At the HSE06 level, the Cu_{Si} defect in α-quartz SiO₂ [#154] (remark: this method missed its lab check on levels) shows a 300 K emission peak width (FWHM) for capture of a VBM hole by the -2 charge state of 0.76 eV.

At the DD-RSH-CAM level, the Ag_{In} defect in InAl₇N₈ [#8] (an ordered alloy) shows a FWHM at 300 K of the luminescence from electron capture by a centre of charge -1 of 0.52 eV.

According to HSE06, the Nb_{C} defect in 4H-SiC [#186] (on the 2a site with 4 Si neighbours at a mean 1.89 Å) has a FWHM at 300 K of the luminescence from electron capture by a centre of charge +2 of 0.37 eV.

According to HSE06, interstitial Fe in zinc-blende GeSi [F-43m] (remark: a lower state may be missing; this method missed its lab check on levels) has a 300 K emission peak width (FWHM) for capture of a VBM hole by the 0 charge state of 0.20 eV.

At the HSE06 level, the Ag_{Al} defect in CuAu-ordered GaAlAs₂ [#115] (an ordered alloy) shows a FWHM at 300 K of the luminescence from electron capture by a centre of charge -1 of 0.21 eV.

According to HSE06, the Fe_{Mg} defect in rock-salt MgO (remark: this method missed its lab check on levels) has a FWHM at 300 K of the luminescence from electron capture by a centre of charge +1 of 0.77 eV.

At the DD-RSH-CAM level, the Ag_{Y} defect in cubic Y₂O₃ [#206] (on the 8a site with 6 O neighbours at a mean 2.28 Å) shows a FWHM at 300 K of the luminescence from electron capture by a centre of charge -1 of 0.77 eV.

According to DD-RSH-CAM, the Sc_{Al} defect in 2H-AlN has a FWHM at 300 K of the luminescence from electron capture by a centre of charge +1 of 0.63 eV.